tetragonal AlHg2CuSe4 in I-4 was studied in r2SCAN+rVV10, where its density equals 6.75 g/cm³, its energy above competing phases equals 7 meV/atom and its cohesive energy equals 3.01 eV/atom.
cubic AlCo4Fe3 in Im-3m was studied in DFT-r2SCAN, where its density equals 7.83 g/cm³, its energy above competing phases equals 14 meV/atom, its cohesive energy equals 4.85 eV/atom and its states at Fermi level equals 0.20 per eV per atom.
Within r2SCAN+rVV10, triclinic BiPrCaBaO6 in P-1 is found to have a density of 6.58 g/cm³ and an energy above competing phases of 66 meV/atom.
Within DFT-r2SCAN, orthorhombic Pt3Co3Ti2 in Pmmm is found to have a density of 13.28 g/cm³, an energy above competing phases of 6 meV/atom, a cohesive energy of 5.70 eV/atom and a states at Fermi level of 0.30 per eV per atom.
Within DFT-r2SCAN, hexagonal Y2Ge in P-62m (spin polarization neglected) is found to have a density of 5.38 g/cm³, a cohesive energy of 4.76 eV/atom and a states at Fermi level of 1.236 per eV per atom.
post-perovskite MgGeO3 in Cmcm was studied in r2SCAN+rVV10, where its density equals 5.33 g/cm³, its energy above competing phases equals 125 meV/atom and its cohesive energy equals 5.15 eV/atom. In the lab, MgGeO3 (ilmenite, R-3) shows a density of 4.97 g/cm³.
CaAu2Ga in Pnma was studied in DFT-r2SCAN, where its density equals 10.29 g/cm³, its energy above competing phases equals -8 meV/atom, its cohesive energy equals 3.62 eV/atom and its states at Fermi level equals 0.27 per eV per atom.
tetragonal CuTiHf in P4/nmm was studied in DFT-r2SCAN, where its density equals 9.55 g/cm³, its energy above competing phases equals 11 meV/atom, its cohesive energy equals 5.12 eV/atom and its states at Fermi level equals 0.48 per eV per atom.
Within DFT-r2SCAN, monoclinic Ti7Ga2O6 in C2/m is found to have a density of 5.34 g/cm³, an energy above competing phases of -12 meV/atom, a cohesive energy of 6.04 eV/atom and a states at Fermi level of 0.34 per eV per atom.
Within r2SCAN+rVV10, orthorhombic InCu3O6 in Cmmm is found to have a density of 6.49 g/cm³, an energy above competing phases of 33 meV/atom and a cohesive energy of 4.16 eV/atom.
BiTaO4 in Pnna was studied in DFT-r2SCAN, where its density equals 9.06 g/cm³, its energy above competing phases equals -32 meV/atom and its cohesive energy equals 6.03 eV/atom. In the lab, BiTaO4 (phase not stated) shows a density of 9.149 g/cm³ (from XRD lattice parameters).
Within r2SCAN+rVV10, tetragonal Nb5Si3 (pentaniobium trisilicide) in I4/mcm is found to have a density of 7.11 g/cm³, an energy above competing phases of -61 meV/atom, a cohesive energy of 6.79 eV/atom and a states at Fermi level of 0.37 per eV per atom. In the lab, Nb5Si3 (I4/mcm) shows a density of 7.16 g/cm³.
Within DFT-r2SCAN, orthorhombic Fe4YSi2 in Pnnm is found to have a density of 6.15 g/cm³, an energy above competing phases of 31 meV/atom, a cohesive energy of 4.98 eV/atom and a states at Fermi level of 0.42 per eV per atom.
Within DFT-r2SCAN, rhombohedral Nb3TiO6 in R-3 is found to have a density of 5.37 g/cm³, an energy above competing phases of -53 meV/atom and a cohesive energy of 6.87 eV/atom.
orthorhombic ScSbS3 in Pnma was studied in r2SCAN+rVV10, where its density equals 3.80 g/cm³, its energy above competing phases equals 1 meV/atom and its cohesive energy equals 4.50 eV/atom.
monoclinic Ti6O2N3 in C2/m was studied in DFT-r2SCAN, where its density equals 5.29 g/cm³, its energy above competing phases equals 44 meV/atom, its cohesive energy equals 6.48 eV/atom and its states at Fermi level equals 0.50 per eV per atom.